First-principles data

r²SCAN run on CaMnO₂ [P4/mmm] (remark: not the ground state) finished: mass per unit volume = 4.344 g cm⁻³, mean nearest-neighbor separation = 2.085 Å, length of lattice vector a = 3.878 Å, lattice parameter c = 3.229 Å, ⟨d⟩ from the Mn site to its 4 NNs = 1.939 Å
r²SCAN run on Pb₂SiTeSe₃ [P2₁/m] finished: mass per unit volume = 6.438 g cm⁻³, mean nearest-neighbor separation = 2.494 Å, length of lattice vector a = 7.138 Å, b = 6.913 Å, lattice parameter c = 8.849 Å, lattice parameter β (conventional cell) = 107.6 degrees
r²SCAN run on GeIn₂Te₄ [I4̄m2] finished: mass per unit volume = 6.294 g cm⁻³, mean nearest-neighbor separation = 2.917 Å, length of lattice vector a = 6.049 Å, lattice parameter c = 11.72 Å, ⟨d⟩ from the In site to its 6 NNs = 2.997 Å
r²SCAN run on Pb₄N₂HCl [R3̄m] finished: mass per unit volume = 9.216 g cm⁻³, mean nearest-neighbor separation = 2.648 Å, length of lattice vector a = 3.726 Å, lattice parameter c = 40.16 Å, average distance from the Pb site to the atoms in its nearest-neighbour shell = 2.600 Å
r²SCAN run on rock-salt columbium carbide, +1.6% biaxial strain in the (110) plane finished: mass per unit volume = 7.568 g cm⁻³, mean nearest-neighbor separation = 2.249 Å, shortest Nb–neighbor distance in the first coordination shell = 2.249 Å, maximum first-shell bond length around niobium = 2.277 Å, ε_zz (z normal to the (110) plane) = -0.910 % [experimental value: unstrained NbC (B1 (rock salt), Fm-3m): density = 7.78 g/cm³]
r2SCAN+D3(BJ) run on VPtS₂Te₂ [P2/m] finished: mass per unit volume = 6.942 g cm⁻³, mean nearest-neighbor separation = 2.492 Å, length of lattice vector a = 6.046 Å, b = 3.415 Å, lattice parameter c = 6.586 Å, lattice parameter β (conventional cell) = 95.92 degrees
PBEsol run on Fe9Al3O2 [P-3m1] finished: mass per unit volume = 6.730 g cm⁻³, mean nearest-neighbor separation = 2.060 Å, length of lattice vector a = 5.230 Å, lattice parameter c = 6.411 Å, average distance from the Fe site to the atoms in its nearest-neighbour shell = 1.906 Å
r²SCAN run on AgAl [Pm-3m] finished: mass per unit volume = 6.833 g cm⁻³, mean nearest-neighbor separation = 2.771 Å, length of lattice vector a = 3.200 Å, ⟨d⟩ from the Al site to its 8 NNs = 2.771 Å
r²SCAN run on MnFe₂Pt₂Co [P4/mmm] finished: mass per unit volume = 12.65 g cm⁻³, mean nearest-neighbor separation = 2.568 Å, length of lattice vector a = 2.831 Å, lattice parameter c = 10.08 Å, ⟨d⟩ from the Co site to its 12 NNs = 2.586 Å
r²SCAN run on Mg₂GeSiN₄ [I4̄] finished: mass per unit volume = 3.836 g cm⁻³, mean nearest-neighbor separation = 1.850 Å, length of lattice vector a = 4.633 Å, lattice parameter c = 8.285 Å, ⟨d⟩ from the Mg site to its 4 NNs = 2.085 Å
HSE06+D3 run on CTe₂ (carbon ditelluride) [Pnma] finished: mass per unit volume = 3.871 g cm⁻³, mean nearest-neighbor separation = 1.898 Å, b = 7.555 Å, lattice parameter c = 6.482 Å, average distance from the Te site to the atoms in its nearest-neighbour shell = 1.898 Å
r²SCAN run on Hf₅ZrS₂ [C2] finished: mass per unit volume = 10.48 g cm⁻³, mean nearest-neighbor separation = 2.442 Å, length of lattice vector a = 10.13 Å, b = 5.839 Å, lattice parameter c = 6.519 Å, lattice parameter β (conventional cell) = 120.6 degrees
r²SCAN run on CaRhPdGe₂ [I4̄m2] finished: mass per unit volume = 7.213 g cm⁻³, mean nearest-neighbor separation = 2.623 Å, length of lattice vector a = 4.173 Å, lattice parameter c = 10.44 Å, ⟨d⟩ from the Rh site to its 4 NNs = 2.475 Å
PBEsol run on LiSc₄Co₂ [R3̄m] finished: mass per unit volume = 4.195 g cm⁻³, mean nearest-neighbor separation = 2.616 Å, length of lattice vector a = 4.469 Å, lattice parameter c = 20.91 Å, ⟨d⟩ from the Co site to its 11 NNs = 2.804 Å
PBEsol run on Pd₁₂CoSn₃ [P4/mmm] finished: mass per unit volume = 11.54 g cm⁻³, mean nearest-neighbor separation = 2.748 Å, length of lattice vector a = 3.942 Å, lattice parameter c = 15.67 Å, ⟨d⟩ from the Co site to its 12 NNs = 2.718 Å
PBEsol run on Rh2Cu7 [Fmmm] finished: mass per unit volume = 10.09 g cm⁻³, mean nearest-neighbor separation = 2.515 Å, length of lattice vector a = 3.668 Å, b = 10.67 Å, lattice parameter c = 10.95 Å, ⟨d⟩ from the Cu site to its 12 NNs = 2.558 Å
PBEsol run on Li2HgSiS2Se2 [Fmm2] finished: mass per unit volume = 4.407 g cm⁻³, mean nearest-neighbor separation = 2.297 Å, length of lattice vector a = 7.813 Å, b = 8.011 Å, lattice parameter c = 11.19 Å, ⟨d⟩ from the Li site to its 4 NNs = 2.448 Å
r²SCAN run on W₂Ru₅Al [Amm2] finished: mass per unit volume = 13.22 g cm⁻³, mean nearest-neighbor separation = 2.644 Å, length of lattice vector a = 4.384 Å, b = 5.583 Å, lattice parameter c = 9.235 Å, ⟨d⟩ from the Al site to its 12 NNs = 2.713 Å
r²SCAN run on La₂SbSe [Fd3̄m], +1.2% biaxial strain in the (001) plane finished: mass per unit volume = 6.120 g cm⁻³, mean nearest-neighbor separation = 3.136 Å, shortest Se–neighbor distance in the first coordination shell = 3.113 Å, maximum first-shell bond length around selenium = 3.171 Å, ε_zz (z normal to the (001) plane) = -0.312 %
HSE06 run on BiTlF6 [Fm-3m], -2.4% uniaxial strain along [001] finished: mass per unit volume = 5.183 g cm⁻³, mean nearest-neighbor separation = 2.153 Å, shortest F–neighbor distance in the first coordination shell = 2.109 Å, maximum first-shell bond length around fluorine = 2.253 Å, mean lateral strain ε_lat = 0.257 %
r²SCAN run on MnCoZn₄ [Immm] finished: mass per unit volume = 7.837 g cm⁻³, mean nearest-neighbor separation = 2.477 Å, length of lattice vector a = 4.209 Å, b = 5.245 Å, lattice parameter c = 7.206 Å, ⟨d⟩ from the Co site to its 14 NNs = 2.729 Å
r²SCAN run on Ni₄AgSn₂Sb [I4/mmm] finished: mass per unit volume = 8.496 g cm⁻³, mean nearest-neighbor separation = 2.564 Å, length of lattice vector a = 5.133 Å, lattice parameter c = 10.41 Å, ⟨d⟩ from the Ag site to its 6 NNs = 2.593 Å
r²SCAN run on V₃Fe₂ [C2/m] finished: mass per unit volume = 7.455 g cm⁻³, mean nearest-neighbor separation = 2.439 Å, length of lattice vector a = 6.997 Å, b = 4.039 Å, lattice parameter c = 4.777 Å, lattice parameter β (conventional cell) = 119.2 degrees
r²SCAN run on MgLa₃N [Pmmm] finished: mass per unit volume = 5.370 g cm⁻³, mean nearest-neighbor separation = 2.787 Å, length of lattice vector a = 3.706 Å, b = 5.171 Å, lattice parameter c = 7.343 Å, ⟨d⟩ from the N site to its 6 NNs = 2.568 Å
rVV10 run on HfMoSe₃Te [P3m1] finished: mass per unit volume = 7.176 g cm⁻³, mean nearest-neighbor separation = 2.676 Å, length of lattice vector a = 3.659 Å, lattice parameter c = 12.75 Å, ⟨d⟩ from the Mo site to its 6 NNs = 2.707 Å
r²SCAN run on SrLa2Al2Ge4 [P-1], C2/m order finished: mass per unit volume = 5.497 g cm⁻³, mean nearest-neighbor separation = 2.744 Å
PBEsol run on SrPb₃Zr₂S₄Te₄ [Amm2] finished: mass per unit volume = 6.431 g cm⁻³, mean nearest-neighbor separation = 2.776 Å, length of lattice vector a = 6.866 Å, b = 6.838 Å, lattice parameter c = 16.83 Å, ⟨d⟩ from the Pb site to its 9 NNs = 3.402 Å
PBEsol run on C3H9Br2IO [C2/c] finished: mass per unit volume = 2.527 g cm⁻³, mean nearest-neighbor separation = 1.426 Å, length of lattice vector a = 14.89 Å, b = 9.284 Å, lattice parameter c = 14.79 Å, lattice parameter β (conventional cell) = 116.5 degrees
PBEsol run on CdAuF₅ [P1̄] finished: mass per unit volume = 5.798 g cm⁻³, mean nearest-neighbor separation = 1.976 Å, length of lattice vector a = 4.179 Å, lattice parameter c = 5.863 Å, ⟨d⟩ from the Cd site to its 6 NNs = 2.236 Å
PBEsol run on K2Rb2TeSe [Imma] finished: mass per unit volume = 2.937 g cm⁻³, mean nearest-neighbor separation = 3.413 Å, length of lattice vector a = 8.029 Å, b = 8.033 Å, lattice parameter c = 15.98 Å, ⟨d⟩ from the K site to its 10 NNs = 3.773 Å
r²SCAN run on LaPdCuGa [R3m] finished: mass per unit volume = 7.758 g cm⁻³, mean nearest-neighbor separation = 2.661 Å, length of lattice vector a = 4.343 Å, lattice parameter c = 14.88 Å, ⟨d⟩ from the Ga site to its 6 NNs = 2.563 Å
r²SCAN run on TaNbMn₂Cr₂ [Imm2] (remark: doubtful) finished: mass per unit volume = 9.838 g cm⁻³, mean nearest-neighbor separation = 2.551 Å, length of lattice vector a = 4.781 Å, b = 4.991 Å, lattice parameter c = 6.901 Å, ⟨d⟩ from the Mn site to its 6 NNs = 2.459 Å